At the r2SCAN+U shifted to the HSE06 gap level, monoclinic cesium strontium chromium oxide CsSrCrO4 [P21/m, monoclinic] shows a real part of the refractive index for E ∥ b at 589 nm of 1.80, a n (λ = 589 nm, E nearly ⊥ ab) of 1.80 and an index of refraction at 589 nm along a principal axis tilted 9° from a of 1.83.

At the r2SCAN level, tetragonal hafnium titanium niobium nitride Hf2TiNbN [P4/mmm, tetragonal] shows a DOS at E_F with SOC of 0.57 per eV per atom and an E_coh with spin-orbit coupling of 6.36 eV per atom.

According to r2SCAN, trigonal intermetallic Y3Pt2 [P-3m1, trigonal] has an avg. Bader charge (Y) of 1.64 e and an avg. Bader charge (Pt) of -2.46 e.

At the r2SCAN level, orthorhombic intermetallic Zr3Mo [Imm2, orthorhombic] shows an absorptive part of the interband relative permittivity at 3 eV of 21 and an absorptive part of the interband relative permittivity at 5 eV of 9.7.

At the r2SCAN level, Pb2TmSbO6 [C2/c] shows an energy offset between the first and second valence bands of 0.08 eV.

At the r2SCAN level, cubic zirconium cobalt nitride Zr4Co2N [Fd-3m, cubic] shows an avg. Bader charge (Zr) of 1.29 e, an avg. Bader charge (Co) of -1.62 e and an avg. Bader charge (N) of -1.91 e.

At the r2SCAN+rVV10 level, tetragonal rubidium magnesium chloride Rb3MgCl5 [I4/mcm, tetragonal] shows an electron mass m* in the basal (ab) plane of 0.42 m0 and an electron effective mass along [001] of 0.41 m0.

According to r2SCAN+rVV10, monoclinic calcium lanthanum hafnium arsenide CaLa2HfAs4 [P2/m, monoclinic] has a L* (CIELAB colour) of 67, a colour parameter a* of 0.00, a b* of 4 and a C*_ab of 4.

At the r2SCAN level, ScPd5Ga [P4/mmm] shows a size of the Ga NMR quadrupolar coupling C_Q of 6.40 MHz and a max. NQR freq. (Ga) of 3.20 MHz.

According to r2SCAN, Y2Cr4Ga3C3 [C2/c] has a bulk modulus of 128 GPa.

At the r2SCAN level, Cu2NiAsS4 [I-42m] shows a closest Ni–S contact distance of 2.23 angstrom, a closest Cu–S contact distance of 2.28 angstrom and a closest As–S contact distance of 2.30 angstrom.

According to r2SCAN, MgInCrS4 [Imma] has a CBM effective mass of 0.90 m0.